Simulation summary

Q: What does r2SCAN give for an O atom (bonded to 1 In and 3 Zn; 3.08 Å from the defect) at interstitial H (charge -1; as H on metal; nearest metals Zn at 1.6 Å, In at 2.0 Å, In at 3.3 Å, In at 3.3 Å and Zn at 3.4 Å) in amorphous indium gallium zinc oxide with an atomic ratio of In:Ga:Zn = 5:1:6 (remark: such values missed their lab check; a learned potential made the glass; usually not the lowest form at this charge; the sign means little, as η is near 1)?
A: The ¹⁷O quadrupole coupling C_Q (eQV_zz/h) is -2.61 MHz and the quadrupolar asymmetry is 0.99.

Task: estimate the r2SCAN+rVV10 + harmonic transition-state theory on rescaled r2SCAN geometries and vibrations result for Pᵢ diffusion in Al1 Os1 (Pm3̄m) (P2 atmosphere at 1 bar, treated as a dilute solid solution with no compound precipitation) (remark: not checked against measurements).
Answer: base-10 logarithm of the permeability in atoms per meter per second at 100 °C -25.2, base-10 logarithm of the permeability in atoms per meter per second at 400 °C -6.0 and base-10 logarithm of the permeability in atoms per meter per second at 800 °C 2.9

Task: estimate the rev-vdW-DF2 result for the elementary step (CH3C5H4)* + O* → cyclo[C(CH₂)CHCHCHCH]* + OH* on the Rh(100) surface (remark: this method missed its lab check).
Answer: activation energy Ea (reference: reactants adsorbed separately) 0.75 eV

Q: What does r2SCAN give for an In atom (bonded to 5 O; 3.50 Å from the defect) at an O vacancy holding one H (charge -1; as H on metal; the missing O was bonded to 4 In; nearest metals In at 1.9 Å, In at 1.9 Å, In at 2.2 Å, In at 2.7 Å and In at 3.9 Å) in amorphous indium gallium zinc oxide with an atomic ratio of In:Ga:Zn = 4:1:1 (remark: not checked against measurements; a learned potential made the glass; it may ionize in a larger cell; metals trap two of the electrons, and in HSE06 such forms are almost never as stable as charge +1; without the cell's charged background, about 0.2 eV higher per unit of positive charge; with the core hole its sign may differ)?
A: The initial-state In 1s core-level binding energy shift relative to the In average in the defect-free film is -0.12 eV and the initial-state chemical shift of the In 1s XPS binding energy from the same atom's defect-free value is 0.04 eV.